Simulation summary

Cs4Rb2O in P21/m
functional: r²SCAN
reflectance contrast between polarisations at 633 nm: 8 points
imaginary part of the interband dielectric function averaged over 800–2500 nm: 4.15
average C_abs/V of a small sphere in water (λ = 700–1350 nm): 52.2 μm² per μm³
average C_abs/V of a small sphere in water (λ = 400–700 nm): 10.7 μm² per μm³